Calculations on the reaction Rh(hfac)(CO)2* → Rh(CF3C(O)CC(CF3)O)(CO)2* + H* on Rh(211) precovered with 5.6 CO per nm² (1.78 nm² cell, hfac: hexafluoroacetylacetonate) with harmonic transition-state theory on r²SCAN+rVV10//rev-vdW-DF2 (remark: the same calculation in rev-vdW-DF2 missed its lab check on clean surfaces' barriers; the slab's lower magnetic state isn't used; may be too fast, as any rise to the separated fragments isn't counted) yield a log10 of the forward rate constant in s⁻¹ at 200 °C of 4.2, a log10 of the forward rate constant in s⁻¹ at 300 °C of 5.9, a log10 of the forward rate constant in s⁻¹ at 400 °C of 7.1 and a log₁₀ of the reaction probability per gas-surface collision at 300 °C, without blocking by the layer of 0.0.
Calculations on the dissociation of adsorbed HCOOH into HCOO* and H* on Ru(101̄5) bearing 1.2 2,4-dimethylpentadienyl per nm² (1.69 nm² cell, dmpd: 2,4-dimethylpentadienyl) with harmonic transition-state theory on r²SCAN+rVV10//rev-vdW-DF2 (remark: the same calculation in rev-vdW-DF2 missed its lab check on clean surfaces' barriers) yield a log10 of the forward rate constant in s⁻¹ at 200 °C of 11.1, a log10 of the forward rate constant in s⁻¹ at 300 °C of 11.6, a log10 of the forward rate constant in s⁻¹ at 400 °C of 12.0 and a log10 of the backward rate constant in site⁻¹ s⁻¹ at 300 °C and unit coverages of -1.1.
With DFT-r2SCAN, we obtain for an extra He atom in amorphous TaN (in one cell, at the highest saddle of the easiest endless path, with nearby atoms Ta 1.91, N 2.08, Ta 2.27 Å away) (remark: a learned potential made the glass) a Bader charge QB of helium of -0.12 e, an estimated helium partial volume v_He of 3.8 Å^3 and a maximum atomic displacement in the host (occurring for Ta) of 1.11 Å.
With r²SCAN on HSE06 geometries, we obtain for a Si_Hf-S_O pair in monoclinic HfO₂ (charge -1, spin 1/2, on the O site with 4 Hf at a mean 2.20 Å, about C1 symmetry, nucleus: O with 3 Hf at 2.08 to 2.15 Å, 2.72 Å from the atom with the most spin) (remark: this charge is never the stable one) a ¹⁷O quadrupole coupling constant of 0.82 MHz and a spin density integrated over the atom's Voronoi cell of 0.041 electrons.
Calculations on a Cl atom (bonded to Ga, and to Al of the surface; one of 3 alike) of intact adsorbed GaCl3 on bare α-Al₂O₃ (0001) substrate (at a coverage of 0.73/nm²) with r²SCAN on r²SCAN+rVV10 geometries yield an atoms-in-molecules (AIM) charge on Cl in the ground state of -0.70 e, a QTAIM charge of Cl in the presence of the core hole, including the hole's charge of 0.03 e and an adsorbate's uptake of Bader electrons in response to core ionisation (overstates the charge transfer) of 0.21.
With DFT-HSE06, we obtain for Tc on In's site in bixbyite In2O3 (Ia-3) (charge +3, spin 1/2, on the In site with 6 O at a mean 2.19 Å, about C2 symmetry, nucleus: In with 6 O at 2.10 to 2.34 Å, 3.4 Å from the atom with the most spin, mean of 2 alike) an indium-115 quadrupole coupling constant eQV_zz/h of 146 MHz, an asymmetry parameter η of 0.75, a spin density integrated over the atom's Voronoi cell of 0.008 electrons, a s contribution to the site's PAW-sphere spin magnetisation of 0.004 electrons, a PAW-sphere p spin population of the atom of 0.004 electrons and a d contribution to the site's PAW-sphere spin magnetisation of 0.001 electrons.
With PBEsol on HSE06 geometries, we obtain for Sr on Hf's site next to a vacancy of O in HfZrO4 (Pc) (polar orthorhombic phase, Hf and Zr in alternate (001) planes, charge +1, spin 1/2, on the O site with 2 Hf and 1 Zr at a mean 2.11 Å, about C1 symmetry, nucleus: Hf with 7 O at 2.09 to 2.23 Å, 3.81 Å from the atom with the most spin) (remark: this charge is never the stable one; the isotropic part lacks core polarization) an isotropic hyperfine coupling constant of ¹⁷⁷Hf of -11.1 MHz and a ¹⁷⁷Hf anisotropic hyperfine parameter b (A∥ = a + 2b) of 1.19 MHz.
Calculations on the band of the symmetric C-H stretch of CH2 bonded to C and N (one mode per cell) at the reacting site after the step Si-H* + Hf(NEtMe)4 → Si-Hf(NEtMe)3* + HNEtMe on Si₀.₅Ge₀.₅(100)-(2×1) with the single dangling bond of every dimer atom passivated by H (1.2 nm² surface cell) with DFT-PBEsol (remark: not checked against measurements; one random arrangement of the alloy; the product may have lower forms) yield an infrared intensity per cell for polarization perpendicular to the surface of 13 km/mol.
Calculations on the reaction Si-O + H2 → Si-H + H-O of one molecule with one Si-O bond in ZrSiO₄ glass (arithmetic mean across 3 typical bonds) with r²SCAN+rVV10 (remark: barely checked against measurements; a learned potential made the glass; probably about 0.2 eV too low, to judge by coupled cluster on molecules; the search is unsure in glasses with a metal; at some sites the attacked bond doesn't fully break; at some sites it includes the molecule's move from another atom, where it may react more easily) yield an activation energy relative to the molecule's lowest-energy state next to the bond of 2.35 eV.
With r²SCAN on HSE06 geometries, we obtain for a Vac_N-O_N pair in cubic BN (charge +1, spin 1/2, about Cs symmetry, nucleus: B with 4 N at 1.54 to 1.57 Å, 3.92 Å from the atom with the most spin, mean of 2 alike) (remark: this charge is never the stable one; in a test radical the isotropic part was over 25% off the all-electron value) an isotropic hyperfine parameter a for ¹¹B of 7.58 MHz and an axial part b of the boron-11 hyperfine tensor (where A∥ = a + 2b) of 1.40 MHz.
With r²SCAN on r²SCAN+rVV10 geometries, we obtain for a C atom (in C2HF3O2; bonded to 3 F and C) of reacted CF3COOH (turned into C3H4F3O2 (with CH3 from the slab, on Si)) on amorphous SiO₂ surface with OSiMe3 and OH densities of 2.1 and 2.1 nm⁻², respectively (at a coverage of 0.69/nm²) (remark: one small patch, and a learned potential made the glass; the surface is metastable, as it has a lower form; other products may be lower) an atoms-in-molecules (AIM) charge on C in the ground state of 1.83 e, a QTAIM charge of C in the presence of the core hole, including the hole's charge of 0.90 e and an adsorbate's uptake of Bader electrons in response to core ionisation (overstates the charge transfer) of 0.23.
Calculations on IrH(PF₃)₄* → Ir(PF₃)₄* + H* on Ir(111) already carrying 5.0 × 10¹⁴ O adatoms/cm² (supercell area of 1.61 nm²) with harmonic transition-state theory on r²SCAN+rVV10//rev-vdW-DF2 (remark: the same calculation in rev-vdW-DF2 missed its lab check on clean surfaces' barriers; the saddle is mainly another motion than the bond's breaking) yield a log10 of the forward rate constant in s⁻¹ at 200 °C of 11.5, a log10 of the forward rate constant in s⁻¹ at 300 °C of 11.5 and a log10 of the forward rate constant in s⁻¹ at 400 °C of 11.5.
With DFT-PBEsol, we obtain for Al(111) with 25% of its top-layer atoms replaced by Sn (remark: the added element's arrangement is assumed) a work function of 4.2 eV.
With r²SCAN on HSE06 geometries, we obtain for a Zn_Al-Hf_Al pair in wurtzite AlN (charge +1, spin 1/2, about Cs symmetry, nucleus: Zn with 4 N at 1.96 to 2.19 Å, part of the defect, 2.19 Å from the atom with the most spin) a quadrupole coupling constant of ⁶⁷Zn of 46.9 MHz and a spin density integrated over the atom's Voronoi cell of 0.057 electrons.
Calculations on near-interface O vacancy in SiO₂/GaN(11̄00) (0.7 Å into the amorphous SiO2 from interface 1, total charge 0, reaction: the O vacancy + H2 → 2 H on its cations) with DFT-r2SCAN (remark: one path at one site in one model; an end point may not be fully relaxed; the path dips below its end; the end differs between HSE06 and r2SCAN; not checked against measurements) yield an EFS relative to neutral site + H₂(g) of 1.26 eV.
Calculations on Ce_Mg-doped MgZnO₂ (Pmc2_1, 3.12% of Mg sites, 6.6×10^20 cm^-3) (non-SOC calculation, ordered alloy host at its undoped r2SCAN lattice constants, periodic neutral impurity array) with TASK on r²SCAN geometries (remark: not checked against measurements) yield a ΔE_VBM (doped − undoped, lowest sublevel, minority spin) of -0.035 eV, a VBM spectral weight in the lowest of its split levels (minority spin) of 31 %, a shift of the second-lowest minority-spin VBM-derived level upon doping of 0.006 eV and a spectral weight of the second-lowest minority-spin level derived from the valence-band edge of 59 %.